DFT results

crystal; case; functional; remark; result
amorphous SiO2 surface with an OH density of 4.1 nm⁻²; "reaction O-[C4H12NSi]* + MoO2Br2 → O-MoOBr2(O[C4H12NSi])* at a full inhibitor layer of bis(dimethylamino)dimethylsilane (bound by SiMe2(NMe2)2 + H* → SiC4H12N* + C2H7N; 2.1 per nm²), less one molecule per cell,, 1.45 nm² supercell"; HSE06-D3(BJ)//r2SCAN+rVV10; "not checked against measurements; one patch of a glass that a learned potential made; the reference layer relaxed to a lower form; the slab has a lower form"; reaction energy (from the separated reactants to the adsorbed products) -0.61 eV
Ta(CH3O)3* dissociation into Ta(CH3O)2* + CH3O* on the nitrogen-terminated (10-11) surface of ε-TaN; -; r2SCAN+rVV10//rev-vdW-DF2; this method puts whole depositions too far uphill; reaction energy (each species adsorbed separately) -0.50 eV
the reaction Ru(chd)(CO)3* + O* → Ru(cyclo[CH2CHCHCHCHCH])(CO)3* + OH* on Ru(10-15); chd: 1,3-cyclohexadiene; optB88-vdW//rev-vdW-DF2; this method puts whole depositions too far uphill; reaction energy (each species adsorbed separately) -0.80 eV
MoSi2(10-11) surface reaction SiHBr3* → SiBr3* + H* (hexagonal crystal structure, Si-terminated slab); -; r2SCAN+rVV10//rev-vdW-DF2; "not checked against measurements; the surface itself rearranges"; reaction energy (each species adsorbed separately) -0.96 eV
amorphous Al2O3 surface with an OH density of 7.2 nm⁻²; reaction O-H* + HfCp(OMe)3 → O-Hf(OMe)3* + CpH (HfCp(OMe)3 = (cyclopentadienyl)trimethoxohafnium), 1.11 nm² supercell; rev-vdW-DF2//r2SCAN+rVV10; "not checked against measurements; one patch of a glass that a learned potential made; other bonds change too; the slab has a lower form"; "reaction energy (from the separated reactants to the adsorbed products) -2.46 eV; reaction energy (from the separated reactants to the separated products) -1.84 eV; desorption energy of the gaseous product 0.62 eV"
clean Si(001)-2×1; reaction SiH3Cl(g) → SiH2Cl* + H* (dissociative adsorption) at neighbouring atoms of two dimers in one row (bare Ge and bare Ge), 2.36 nm² cell; r2SCAN+rVV10; "not checked against measurements; a state with two lone dangling bonds may have a lower, spin-polarized form"; reaction energy (from the separated reactants to the product) -1.55 eV
amorphous HfO2 surface with an OH density of 6.7 nm⁻²; "reaction O-H* + HfCp(NMe2)3 → O-Hf(C5H5)(NMe2)2* + HNMe2 (HfCp(NMe2)3 = (cyclopentadienyl)tris(dimethylamido)hafnium) at a full inhibitor layer of butanethiol (bound by BuSH + OH* → C4H9S* + H2O; 3.3 per nm²), less one molecule per cell,, 1.19 nm² supercell"; r2SCAN+rVV10; "not checked against measurements; one patch of a glass that a learned potential made"; reaction energy (from the separated reactants to the adsorbed products) -1.15 eV
the reaction H2O* + O* → 2 OH* on Mo(110) precovered with 10.7 O per nm²; 1.12 nm² cell; optB88-vdW//rev-vdW-DF2; "not checked against measurements; the layer rearranges into a lower form than its reference; the layer has a lower arrangement that the search missed"; reaction energy (each species adsorbed separately) -0.47 eV
NH-covered TiN(111) with one group on every site that the next nitrogen layer would occupy; reaction N-H* + Hf(NMe2)4 → N-Hf(NMe2)3* + HNMe2 (Hf(NMe2)4 = tetrakis(dimethylamido)hafnium), 0.93 nm² supercell; rev-vdW-DF2//r2SCAN+rVV10; "not checked against measurements; includes a surface proton's move"; reaction energy (from the separated reactants to the separated products) -0.67 eV
the reaction cyclo[C(CH)CCCHCH]* → CHC(C)CHCHC* on Si-terminated NiSi2(111); -; RPBE//rev-vdW-DF2; "not checked against measurements; the surface itself rearranges"; reaction energy (each species adsorbed separately) 0.73 eV
reaction Al(dmap)Cl2* → Al(dmap)Cl* + Cl* on Al-terminated θ-CuAl2(001); dmap: 1-dimethylamino-2-propoxide; optB88-vdW//rev-vdW-DF2; this method puts whole depositions too far uphill; reaction energy (each species adsorbed separately) 0.06 eV
Br loss from SiBr3* to give SiBr2* and Br* on the Si-terminated (210) facet of TiSi (axis convention b < c < a); -; rev-vdW-DF2; not checked against measurements; reaction energy (each species adsorbed separately) -0.23 eV